According to r²SCAN+rVV10, a neutral Cr-on-Ti antisite in TiCrIr6 (space group P4/mmm) (32-atom cell) has an electronic density of states near the Fermi level (within about 0.4 eV) of 0.728 states/eV per atom, a DOS spin polarization near E$_{F}$ of 28.98 %, a total spin moment per cell of 6.016 Bohr magnetons and a maximum atom-resolved spin moment of 2.349 Bohr magnetons.

According to r2SCAN, Zr2B (space group C2/m) has an average volume per atom of 17 Å^3/atom.

At the r2SCAN level, the (110) surface of TiSe (space group Pnma) (4.5 Å film) shows an electronic density of states near the Fermi level (within about 0.2 eV) of 1.049 states/eV per atom.

According to HSE06, an Au1 Ca1 Sb1(10$\bar{1}$0) slab (space group P6$_{3}$mc) (12.1 Å thick) has a theoretical band gap E$_{g}$ of 0.5 eV.

At the HSE06 level, Sb incorporated on the Ni sublattice in Hf1 Ni2 Si2 (space group I4/mmm) (1/10 substitution) shows a substitutional energy of 3.9 eV.

At the HSE06+D3 level, In2Po5 (space group C2/m) shows an average layer-to-layer distance of 6.862 angstrom.

At the HSEsol level, the (100) surface of Ag5F4Br (space group I4/m) (11.7 Å film) shows a theoretical minimum direct band gap of 2.077 eV.

According to vdW-DF2, a neutral La interstitial in La4InGe (space group P21/m) (24-atom cell, from the pure elements) (remark: doubtful: it includes the strain energy of another functional's geometry) has an energy of formation of 1.8 eV.